DFT results

tetragonal TaNbCo4Mo2 (space group P-4m2), +1% biaxial strain in the (001) plane | r²SCAN | V/N 13.4 Å3/atom
rhombohedral Rb2K2CdP2 (space group R-3m) | r²SCAN | bulk modulus 16 GPa
tetragonal Al2GeS (space group I-42d) | HSE06 | lattice parameter a 5.564 angstrom | c 11.32 angstrom | crystal density 3.008 g/cm3 | average nearest-neighbour interatomic distance 2.423 angstrom | minimum distance from S to its nearest neighbors 2.423 angstrom | first-shell S bond distance (max.) 2.423 angstrom
rhombohedral Y2Ru3Cu (space group R-3m) | LDA (remark: doubtful: it includes the strain energy of another functional's geometry) | formation enthalpy -0.24 eV/atom